First-principles data

Compound; Case; Functional; Remark; Result
α-cristobalite SiO2(101) slab terminated by 4.9 single Si–OH groups per nm² of surface; etch step (*O)3Si(OCH3) + HF(g) + H2O(g) → (*O)2SiF(OCH3) + *OH + H2O(g) (HF breaking the Si-O back bond, with H2O as the proton's relay), 1.63 nm² cell; rev-vdW-DF2//r2SCAN+rVV10; r2SCAN+rVV10 missed its lab check on barriers; TS energy relative to isolated reactants -0.15 eV
the reaction SiF* → F* + Si* on Si-terminated tetragonal WSi2(112) precovered with 12.1 O per nm²; 1.24 nm² cell; rev-vdW-DF2; "this method missed its lab check on clean surfaces' barriers; the surface itself rearranges; the layer rearranges into a higher form than its reference, and a lower one may exist; may include a further rebuilding of the surface"; "activation barrier for the back reaction starting from separately adsorbed products 1.18 eV; TS energy shift, covered minus clean surface, gas-referenced 0.40 eV"
intermediate for Al-Sb bond breaking in aqueous HCl etching of AlSb (cluster model AlCl2(H2O)-SbH2); "3 further explicit waters, etchant at 1 mol/L, its parts already together, direct path with no adduct; at this point: with the bond whole and no new group other than water on the metal"; ωB97M-V/SMD//B3LYP-D4; -; "Wiberg bond order between the central Al and the leaving Sb 0.34; q_IAO(central Al) 1.12 e; leaving Sb atom charge (IAO) 0.48 e"
insertion reaction SiH2I2 + GeH2 → GeH3SiHI2 in the gas phase; -; transition-state theory with Eckart tunneling on CCSD(T)//ωB97X-D3(BJ); "the same calculation in ωB97M-V missed its lab check on rates; part of the path wasn't followed, so the barrier may be higher; overstated, as the saddle lies below the reactants; may be far slower at low pressure; its basis overbinds saddles with such heavy atoms, so the barrier is probably too low"; "log₁₀[k_∞(100 °C)/(cm³ molec⁻¹ s⁻¹)] -10.3; log₁₀[k_∞(200 °C)/(cm³ molec⁻¹ s⁻¹)] -10.9; log₁₀[k_∞(300 °C)/(cm³ molec⁻¹ s⁻¹)] -11.4; log₁₀[k_∞(400 °C)/(cm³ molec⁻¹ s⁻¹)] -11.6"
Si-terminated bare CoSi2(111) surface (outermost trilayer Si-Co-Si); "Br atom (in Br2Si; bonded to Si; one of 2 alike) of reacted SiBr4 (split into Br2Si (on Co and Si) and 2 × Br (on Co and Si)), coverage 0.91 per nm²"; r2SCAN ΔSCF on r2SCAN+rVV10 geometries; "not checked against measurements; other products may be lower"; "Br 3d5/2 binding energy shift relative to Br bonded to Si in gas-phase SiBr4 (work function of the adsorbate-free surface added) -2.39 eV; Br 3d5/2 BE shift, initial-state part (adsorbate-free surface WF added, reference: Br bonded to Si in gas-phase SiBr4) 0.00 eV; Br 3d5/2 BE shift due to final-state effects, referenced to Br bound to Si in SiBr4 vapor (WF of the adsorbate-free surface added to the BE) -2.39 eV"
amorphous oxide of In and Ga in the atomic ratio 1:1; "O atom (bonded to 2 In and 1 Ga; 2.91 Å from the defect) at an O vacancy holding one H (charge +1; as H on metal; the missing O was bonded to 1 In and 2 Ga; nearest metals Ga at 1.9 Å, Ga at 1.9 Å, In at 2.4 Å, In at 3.4 Å and Ga at 3.5 Å)"; HSE06 on r2SCAN geometries; "such values missed their lab check; a learned potential made the glass"; C_Q(¹⁷O) 5.66 MHz
the reaction Al(C2H5)3* → Al(C2H5)2* + C2H5* on Al-terminated γ-TiAl(110) precovered with 7.3 Br per nm²; 1.37 nm² cell; optB88-vdW//rev-vdW-DF2; "the same calculation in rev-vdW-DF2 missed its lab check on clean surfaces' barriers; the layer has a lower arrangement that the search missed; the saddle has no imaginary mode on a rigid slab; the surface itself rearranges; may include a further rebuilding of the surface; any barrier to entering the layer is left out; the saddle is mainly another motion than the bond's breaking"; E_TS − E(gas-phase reactant) -1.07 eV
aqueous oxidation of the Si-H bond of Si-H on the dimer of a nine-atom cage cut from Si(100) and capped with H (a cluster model of silicon) by peracetic acid with HF; 3 further explicit waters, etchant at 1 mol/L, its parts already together, one-step oxidation; PBE0-D3(BJ)/SMD//B3LYP-D4; this method missed its lab check; "ΔG_RC relative to isolated reactants (T = 25 °C) 20.8 kJ mol⁻¹; transition-state free energy at 25 °C referenced to infinitely separated reactants (Si–O and H–O bonds formed, Si–H and O–O bonds broken, 4 H transferred) 112.2 kJ mol⁻¹; product-complex free energy at 25 °C, referenced to the free reactants -386.9 kJ mol⁻¹"